DFT results

Compound & Functional & Remark & Result \\
\hline
Mn/NiAl(110) (single adatom, bare surface) & transition-state theory on RPBE with r²SCAN+rVV10's prefactor & the same calculation in r2SCAN+rVV10 missed its lab check on barriers & per-path rate constant for hopping in the lowest-barrier direction at 25 °C 2.3e+06 s⁻¹; per-path rate constant for hopping in the lowest-barrier direction at 100 °C 4.4e+07 s⁻¹; per-path rate constant for hopping in the lowest-barrier direction at 250 °C 1.3e+09 s⁻¹; per-path rate constant for hopping in the lowest-barrier direction at 400 °C 8.4e+09 s⁻¹ \\
Na/TiN(100) (single adatom, bare surface) & transition-state theory on r²SCAN+rVV10 & this method missed its lab check on barriers; the program warned about an electronic state & per-path rate constant for hopping in the lowest-barrier direction at 25 °C 1.2e+10 s⁻¹; per-path rate constant for hopping in the lowest-barrier direction at 100 °C 3.3e+10 s⁻¹ \\
lone Ag atom adsorbed on Rh(111) with both in-plane lattice constants expanded by 1.5% & transition-state theory on PBEsol & not checked against measurements; only a scale, as the barrier is under 3 kT & per-path rate constant for hopping in the lowest-barrier direction at 250 °C 1.5e+11 s⁻¹; per-path rate constant for hopping in the lowest-barrier direction at 400 °C 2.5e+11 s⁻¹ \\
single Co adatom on Mo(110) with Zn in a quarter of its top layer & transition-state theory on RPBE with r²SCAN+rVV10's prefactor & not checked against measurements; the added element's arrangement is assumed & per-path rate constant for hopping in the lowest-barrier direction at 25 °C 0.036 s⁻¹; per-path rate constant for hopping in the lowest-barrier direction at 100 °C 21 s⁻¹; per-path rate constant for hopping in the lowest-barrier direction at 250 °C 31000 s⁻¹; per-path rate constant for hopping in the lowest-barrier direction at 400 °C 1.8e+06 s⁻¹ \\
Zr_1 on Os(0001) & transition-state theory on PBEsol with r²SCAN+rVV10's prefactor & the same calculation in r2SCAN+rVV10 missed its lab check on barriers & per-path rate constant for hopping in the lowest-barrier direction at 25 °C 240000 s⁻¹; per-path rate constant for hopping in the lowest-barrier direction at 100 °C 6.2e+06 s⁻¹; per-path rate constant for hopping in the lowest-barrier direction at 250 °C 2.5e+08 s⁻¹; per-path rate constant for hopping in the lowest-barrier direction at 400 °C 2e+09 s⁻¹ \\
H_1 on Pd(111) & transition-state theory on r²SCAN+rVV10 with PBEsol's prefactor & this method missed its lab check on barriers; the slab's magnetism may be an artefact & per-path rate constant for hopping in the lowest-barrier direction at 25 °C 3e+10 s⁻¹; per-path rate constant for hopping in the lowest-barrier direction at 100 °C 1e+11 s⁻¹; per-path rate constant for hopping in the lowest-barrier direction at 250 °C 4.4e+11 s⁻¹ \\
Na_1 on Ti(0001) & transition-state theory on r²SCAN+rVV10 & this method missed its lab check on barriers; a barrier under about 0.01 eV isn't resolved; the prefactor is assumed, and may be tenfold off; only a scale, as the barrier is under 3 kT & per-path rate constant for hopping in the lowest-barrier direction at 25 °C 4.9e+12 s⁻¹; per-path rate constant for hopping in the lowest-barrier direction at 100 °C 6.5e+12 s⁻¹; per-path rate constant for hopping in the lowest-barrier direction at 250 °C 9.5e+12 s⁻¹; per-path rate constant for hopping in the lowest-barrier direction at 400 °C 1.3e+13 s⁻¹ \\
a single Pd adatom on 4H-SiC(0001), with one H on each top Si atom & transition-state theory on PBEsol with r²SCAN+rVV10's prefactor & the same calculation in r2SCAN+rVV10 missed its lab check on barriers & per-path rate constant for hopping in the lowest-barrier direction at 25 °C 2.2e+10 s⁻¹; per-path rate constant for hopping in the lowest-barrier direction at 100 °C 5.7e+10 s⁻¹ \\
a single Co adatom on Ir(111) under 3% of biaxial compression & transition-state theory on RPBE with r²SCAN+rVV10's prefactor & not checked against measurements & per-path rate constant for hopping in the lowest-barrier direction at 25 °C 3.8e+09 s⁻¹; per-path rate constant for hopping in the lowest-barrier direction at 100 °C 1.3e+10 s⁻¹; per-path rate constant for hopping in the lowest-barrier direction at 250 °C 5.7e+10 s⁻¹ \\
single Ag atom adsorbed on monolayer 1T-HfS$_2$ & transition-state theory on HSE06//r²SCAN+rVV10 with r²SCAN+rVV10's prefactor & the same calculation in r2SCAN+rVV10 missed its lab check on barriers; the program warned about an electronic state; may depend on the cell and k-mesh; only a scale, as the barrier is under 3 kT & per-path rate constant for hopping in the lowest-barrier direction at 250 °C 7.1e+10 s⁻¹; per-path rate constant for hopping in the lowest-barrier direction at 400 °C 1.4e+11 s⁻¹ \\
a single Ru adatom on two layers of pseudomorphic Ti on Ta(110) & transition-state theory on RPBE with PBEsol's prefactor & not checked against measurements; the added element's arrangement is assumed & per-path rate constant for hopping in the lowest-barrier direction at 25 °C 2.8e+06 s⁻¹; per-path rate constant for hopping in the lowest-barrier direction at 100 °C 4.6e+07 s⁻¹; per-path rate constant for hopping in the lowest-barrier direction at 250 °C 1.2e+09 s⁻¹; per-path rate constant for hopping in the lowest-barrier direction at 400 °C 6.9e+09 s⁻¹ \\
single Ga adatom on θ-TaN(0001), with a full layer of NH in the places of the next N & transition-state theory on rev-vdW-DF2 & the same calculation in r2SCAN+rVV10 missed its lab check on barriers; an idealized termination; only a scale, as the barrier is under 3 kT & per-path rate constant for hopping in the lowest-barrier direction at 250 °C 1.7e+11 s⁻¹; per-path rate constant for hopping in the lowest-barrier direction at 400 °C 3.2e+11 s⁻¹ \\